Computed values

With r2SCAN-D4/SMD//B3LYP-D4, we obtain for the aqueous oxidation of the Ge-H bond of GeH(GeH3)2-H (a cluster model of germanium) by ClO⁻ (3 further explicit waters, etchant at 1 mol/L, one-step oxidation) (remark: this method missed its lab check; B3LYP-D4 and ωB97M-V disagree, so the saddle may be misplaced; ωB97M-V's barriers for Ge and SiGe are far above those from measured etch rates) a ΔG‡(25 °C, largest rise from reactants or any earlier minimum) of 75.6 kJ/mol and a log10 of the pseudo-first-order Eyring rate constant per bond in s⁻¹ at 25 °C and 1 mol/L etchant of -0.5. Calculations on an O atom (in OH; bonded to H, and to Si of the surface; accepting an H bond from O) of reacted H2O2 (split into 2 × OH (on Si)) on OH/H-terminated Si(100)-(2×1) (one of each per dimer, all OH on the same side of the dimer row) (areal coverage of 0.85 per square nanometer) with PBEsol ΔSCF on r2SCAN+rVV10 geometries (remark: not checked against measurements; other products may be lower) yield an O 1s core-level shift with respect to O bound to H and another O in gaseous H₂O₂ of -3.73 eV. With rev-vdW-DF2//r2SCAN+rVV10, we obtain for the reaction O-H* + HfCp(NMe2)3 → O-Hf(C5H5)(NMe2)2* + HNMe2 (HfCp(NMe2)3 = (cyclopentadienyl)tris(dimethylamido)hafnium) at a full inhibitor layer of methanethiol (bound by MeSH + OH* → CH3S* + H2O; 3.3 per nm²), less one molecule per cell, on amorphous HfO₂ surface bearing 6.7 OH groups per nm² (1.19 nm² supercell) (remark: not checked against measurements; one patch of a glass that a learned potential made) an apparent barrier (transition state vs. separated reactants) of -0.65 eV, an activation energy from the adsorbed state of 0.39 eV, an ETS(inhibited) − ETS(uninhibited), each at its best site of 0.76 eV and a ΔE, separated reactants → separated products of -0.88 eV. With r2SCAN+rVV10, we obtain for BCl₃ on an otherwise clean Al(111) surface (molecularly adsorbed at 0.91 per nm²) (remark: some Bader basins are ill defined) a net Bader charge of the adsorbate of -1.45 e. With DFT (r2SCAN), we obtain for Zr at the Ge position in rutile GeO₂ a Bader charge of the Zr atom in charge state 0 of 2.73 e. Calculations on dissociative electron capture by TaI yielding Ta⁻ + I in the gas phase with ωB97M-V//ωB97X-D3(BJ) (remark: not checked against measurements; includes a large, rough spin-orbit shift; a ground state's spin is unsure; an atom's spin-orbit lowering may be too small) yield a thermochemical reaction threshold ΔE(0 K) of 2.40 eV. Calculations on the CH₂CHC/Ru(101̄1) adsorption system with optB88-vdW//rev-vdW-DF2 (remark: the same calculation in rev-vdW-DF2 missed its lab check) yield an E_form using CH₄ gas and H₂ gas as references of 2.01 eV. With B2GP-PLYP-D3(BJ)//ωB97X-D3(BJ), we obtain for the gas-phase ion-pair formation e⁻ + AlH2(NEtMe) → AlH2⁻ + NEtMe⁺ (rearranged) + e⁻ (remark: not checked against measurements) a thermochemical reaction threshold ΔE(0 K) of 8.28 eV. Calculations on methoxo(methyl)bis(methylcyclopentadienyl)hafnium adsorbed on a full inhibitor layer of acetic acid (bound by AcOH → C2H3O2* + ½ H2; 6.7 per nm²) on bare Cu(111) surface (1.48 nm² supercell) with r2SCAN+rVV10 (remark: not checked against measurements) yield a molecular E_ads, negative for exothermic adsorption of -0.60 eV. With ωB97M-V//r2SCAN+rVV10, we obtain for the etch step *TiCl2 + *O + HF(g) + H2O(g) → *TiCl2-F + *O-H + H2O(g) (HF splitting its H-F bond over TiCl2 and O, with H2O as the proton's relay) on chlorinated rutile TiO2(110), with 2.6 terminal Cl and 2.6 bridging Cl per nm² (at a site where one Ti atom starts bonded to O at 1.83, O at 1.84, O at 1.96, O at 2.01, Cl at 2.47, Cl at 2.50 Å, 1.15 nm² cell) (remark: not checked against measurements; includes the strain of a crowded layer; other bonds change too; sensitive to the slab's thickness; the product isn't quite the equation's) an E_rxn, isolated reactants to isolated products of -0.57 eV, an energy of reaction from the isolated reactants to the adsorbed products, without desorption of -1.38 eV and a ΔE_des of the gaseous product of 0.81 eV. With r2SCAN+rVV10, we obtain for wurtzite GaN with Sc on 16.7% of the cation sites ((0001) film at +3% biaxial strain, one quasi-random Ga40Sc8N48 cell, single domain) (remark: this method missed its lab check) a substrate-clamped piezoelectric constant d33,f in the out-of-plane direction of 7.70 pm/V. Calculations on the gas-phase dissociation ZrClI → ZrI + Cl with PBE0-D3(BJ)//ωB97X-D3(BJ) (remark: not checked against measurements; a ground state's spin is unsure) yield a bond dissociation energy at 0 K of 5.23 eV. Calculations on a 5-layer stack of MoS2 in AbA BcB CaC AcA CbC stacking (stacking listed bottom to top, anions in uppercase) with HSE06 on r2SCAN+rVV10 geometries (remark: not checked against measurements) yield a calculated E_gap of 1.45 eV. With DFT-PBEsol, we obtain for a 3-atom Ir cluster on the hydroxylated α-Al₂O₃(0001) surface (bridging OH density 15.3 nm⁻²) (most stable cluster geometry obtained, surface reaction not included) (remark: the same calculation in r2SCAN+rVV10 missed its lab check) a cluster binding energy per atom vs. separated adatoms on the surface (positive = bound) of 2.44 eV, an E_detach (one atom to an isolated adatom) of 3.67 eV, a formation energy per atom with respect to bulk metal of 4.19 eV and a binding energy per atom relative to free atoms (positive = bound) of 4.18 eV. Calculations on a free-standing (010) film of 10 cation layers cut from β (C2/m) Ga2O3 (indexed on a 12.2 × 3.0 × 5.8 Å cell, with 2 × (O replaced by 2 F) on each face per 69 Å² cell) with r2SCAN+rVV10 (remark: not checked against measurements) yield a ⟨dM–F⟩ for μ_2-F at the lower-E_vac surface of 1.98 Å, an average net charge from Bader partitioning for fluorine bonded to 2 cations at the surface with the lower vacuum energy level of -0.75 e, a ⟨dM–O⟩ for μ_2-O at the lower-E_vac surface of 1.80 Å, an average net charge from Bader partitioning for oxygen bonded to 2 cations at the surface with the lower vacuum energy level of -1.20 e, a ⟨dM–O⟩ for μ_3-O at the lower-E_vac surface of 1.96 Å and an average net charge from Bader partitioning for oxygen bonded to 3 cations at the surface with the lower vacuum energy level of -1.25 e. With TASK on r2SCAN geometries, we obtain for β-Ga₂O₃ (C2/m) containing Mo_Ga defects at 6.3×10²⁰ cm⁻³ (1.67% of all Ga sites) (periodically repeated neutral dopants, site with 6 O neighbors, r2SCAN lattice constants of the pristine host, no SOC) (remark: not checked against measurements) a v_doped/v_undoped (conduction band velocity, supercell folding corrected, at the filling level for one electron per dopant) of 0.99, a conduction-band unfolding weight at the nominal Fermi energy for one electron per impurity of 98 %, a fraction of conduction-band weight on molybdenum at the level one electron per dopant would fill to of 0.3 % and a conduction-band character from the original atom on the dopant site before substitution, at the one-electron-per-dopant Fermi level of 0.9 %. Calculations on a single C atom inserted into amorphous Ti₄₂Si₈N₅₀ (in one cell, at the highest saddle of the easiest endless path, with nearby atoms N 1.33, Ti 2.09, Ti 2.15, Ti 2.22 Å away, without zero-point energy) with RPBE on rescaled r2SCAN geometries (remark: not checked against measurements; a site's energy may be too low, if the glass itself settled; for H in metallic glasses such barriers are mostly above the measured ones; a learned potential made the glass) yield a diffusion barrier of 2.84 eV. Calculations on the aqueous cleavage of the B-O bond of B(OH)2-OSi(OH)3 (a cluster model of borosilicate glass) by water (helped by H3PO4) (3 further explicit waters, etchant at 1 mol/L, associative path) with r2SCAN-D4/SMD//B3LYP-D4 (remark: this method missed its lab check) yield a G_rel of the reactant complex (RC) at 25 °C, with the infinitely separated reactants set to zero of 9.6 kJ/mol, a free energy of the B–O bond-forming transition state TS1 relative to the isolated reactants at 25 °C of 37.4 kJ/mol, a Gibbs free energy of the first intermediate (adduct) relative to the separated reactants at 25 °C of 32.5 kJ/mol, a relative Gibbs energy of the adduct INT2 (25 °C, separated reactants as zero) of 44.3 kJ/mol and a G(product complex) − G(separated reactants) at 25 °C of 17.8 kJ/mol. Calculations on Cr at the Si position in 4H-SiC (quasi-cubic Si site, spin moment 2 μB in charge state 0 and 3 μB in charge state -1) with hybrid DFT (HSE06) (remark: such values missed their lab check) yield an emission FWHM at 0 K for hole capture in charge state -1 of 0.41 eV. Calculations on the gas-phase reaction Ru(C2H5)Cp(CO) + Si(OH)(CH3)(OSiH3)2 → RuH(OSi(CH3)(OSiH3)2)(C2H5)Cp(CO) (second reactant: a molecular model of a silanol beside a methyl; surface modeled: a low-k organosilicate) with transition-state theory with Eckart tunneling on r2SCAN-D4//ωB97X-D3(BJ) (remark: not checked against measurements) yield a common logarithm of the high-pressure limiting rate coefficient in cm³ molecule⁻¹ s⁻¹ at 100 °C of -24.3, a common logarithm of the high-pressure limiting rate coefficient in cm³ molecule⁻¹ s⁻¹ at 200 °C of -22.9, a common logarithm of the high-pressure limiting rate coefficient in cm³ molecule⁻¹ s⁻¹ at 300 °C of -21.8 and a common logarithm of the high-pressure limiting rate coefficient in cm³ molecule⁻¹ s⁻¹ at 400 °C of -21.1. Calculations on the reaction O-HfCl3* + MeNH2 → O-HfCl2(NHMe)* + HCl (co-reactant's ligand exchange; following O-H* + HfCl4 → O-HfCl3* + HCl; the grafted Hf is bonded to one O and one OH of the surface) on α-cristobalite SiO₂(101) terminated by 4.9 non-geminal single silanol groups per nm² (1.63 nm² surface cell) with r2SCAN+rVV10 (remark: the saddle may be that of another motion) yield a TS distance between the H and Cl atoms that become bonded of 1.29 Å, a TS distance between the Hf and N atoms that become bonded of 2.01 Å, a TS bond length of the N–H bond that is cleaved of 2.85 Å, a TS bond length of the Hf–Cl bond that is cleaved of 5.14 Å and a lower bound on the imaginary frequency of the transition state of 58 cm-1. Calculations on the gas-phase reaction BMe2(NiPr2) → BMe2(NHiPr) + propene with ωB97M-V//PBE0-D3(BJ) (remark: not checked against measurements) yield a ΔH‡_298K for a single step of 336.9 kJ/mol, a Gibbs free energy of activation at 298 K and 1 bar (one step) of 332 kJ/mol, a Gibbs free energy of activation at 500 K and 1 bar (one step) of 328 kJ/mol and a Gibbs free energy of activation at 700 K and 1 bar (one step) of 325 kJ/mol. Calculations on an H atom (of a hydroxyl; nearest O at 1.019 and 1.60 Å; its O has Ga at 1.87 Å (which has 4 O), In at 2.24 Å (6 O)) at interstitial H (charge -1; as a hydroxyl; nearest metals Ga at 2.2 Å, Zn at 2.4 Å, In at 2.7 Å, Ga at 2.8 Å and Zn at 2.9 Å) in InGaZnO₄ (amorphous, low density, 5.53 g/cm³) with DFT (r2SCAN) (remark: such values missed their lab check, which had only other elements; a learned potential made the glass; metals trap two of the electrons, and in HSE06 such forms are almost never as stable as charge +1; includes a lasting rearrangement of the glass) yield an electric quadrupole coupling constant C_Q of the ²H nucleus of 0.157 MHz and a quadrupole asymmetry parameter η of 0.16. Calculations on electron-impact ion-pair formation from gas-phase SiCl₃(NSi₂H₆) giving SiCl₂(NSi₂H₆)⁺ and Cl⁻ with B2GP-PLYP-D3(BJ)//ωB97X-D3(BJ) (remark: not checked against measurements) yield a thermochemical reaction threshold ΔE(0 K) of 8.03 eV. With PBE0-D3(BJ)//ωB97X-D3(BJ), we obtain for the gas-phase dissociation Nb(NtBu)(NEt2) → Nb(NEt2) + NtBu (remark: not checked against measurements; a ground state's spin is unsure) a bond dissociation energy at 0 K of 4.92 eV. With ωB97M-V//r2SCAN+rVV10, we obtain for the reaction HfCl3* + F* + HCl(g) → HfCl4* + HF(g) at a top Hf atom (originally bonded to already come out onto the surface, 6.3 Å from its site, and has 6 F) on fluorinated (1̄11) surface of monoclinic HfO₂ with 18.3 F atoms per nm² (rebuilt surface structure, A_cell = 1.31 nm²) (remark: not checked against measurements; a state may be metastable; includes a rearrangement of the surface; the surface has many rebuilt forms, and lower ones may exist; the surface is metastable, as it has a lower form) a reaction energy of the ligand's uptake of 0.51 eV. With r2SCAN+rVV10, we obtain for charge-compensated Al-doped tetragonal Hf₀.₇₅Zr₀.₂₅O₂ (P42/nmc) with Al on 12.5% of cation sites and vacancies on 3.12% of O sites (stress-free, Hf₂₁Zr₇Al₄O₆₂ SQS supercell, one configuration) (remark: the tetragonal cell is distorted, and is tetragonal only on average) an effective CN of O of 3.1 and a mean O bond length of 2.079 Å. With r2SCAN-D4//ωB97X-D3(BJ), we obtain for gaseous IrS3 (name: iridium trisulfide) (remark: not checked against measurements; lacks the spin-orbit correction) an adiabatic ionization energy (rearranged cation) of 9.36 eV. With r2SCAN ΔSCF on HSE06 geometries, we obtain for the mean line of the regular In atoms inside the InP in a stack of Al₂O₃ on the In-terminated (001) face of InP (remark: one small model of the interface) an In 3d binding energy relative to gas-phase InCl₃ (solid referenced to the InP valence band maximum, gas to the vacuum level) of -9.52 eV. Calculations on defect complex V_In + 3 H near the heterointerface of an amorphous Al₂O₃ film on amorphous In₃GaZn₂O₈ (2.3 Å deep in a-In₃GaZn₂O₈, measured from interface 1) with DFT (r2SCAN) (remark: one site in one model; not checked against measurements) yield an interstitial-H binding energy (positive if bound) relative to 3 separate H_i 5.3 Å into amorphous In₃GaZn₂O₈, Fermi energy at the a-In₃GaZn₂O₈ gap center of 0.48 eV. With hybrid DFT (HSE06), we obtain for Ni at the B position in c-BP (remark: this method missed its lab check) a max. stable charge state q of 1 e. With B2GP-PLYP-D3(BJ)//ωB97X-D3(BJ), we obtain for the gas-phase dissociation SnHMe3 → SnMe3 + H (remark: not checked against measurements) a bond dissociation energy at 0 K of 3.16 eV.